DFT results

Crystal  Symmetry  Functional  Result
As4BeGa2Sn  I-4  HSE06  calculated least direct gap 1.43 eV
K7Ga9S16  P1  HSE06  calculated least direct gap 3.62 eV; calculated band gap with spin-orbit coupling 3.46 eV
Na2SrLa2CdTe2O12  P1  HSE06  calculated least direct gap 4.77 eV; calculated band gap with spin-orbit coupling 4.63 eV
Mg5Ga2O8  Immm  HSE06  calculated least direct gap 4.89 eV; density 4.43 g/cm³